Simulation summary

Q: What does DD-PBE0 give for oxygen vacancy in amorphous Sn–Zn–O (Sn:Zn = 2:1) (remark: a learned potential made the glass; leaves out levels buried in the valence band; some of its traps are shallow in r2SCAN, and may ionise in a larger cell)?
A: The site-to-site standard deviation of the filled Kohn-Sham defect level, q = 0 is 0.48 eV.